DFT results

[DD-PBE0 on HSE06 geometries] monoclinic ZrO2 [P21/c], Ti on Zr's site next to Y on Zr's site, charge 0, spin 1/2, about C1 symmetry, nucleus: Zr with 7 O at 2.01 to 2.35 Å, 2.19 Å from the atom with the most spin (remark: a lower, rearranged state exists): C_Q(⁹¹Zr) = -37.0 MHz, atomic spin population (Voronoi partitioning) = -0.014 electrons